With HSE06+D3(BJ), we obtain for C7H3IN4 (P2_1) (at 3 GPa) a theoretical band gap of 3.11 eV.